DFT results

Calculations on WAg₂Cu in P4/mmm, no. 123 with DFT (LDA) yield a volume of 15 Å³ per atom.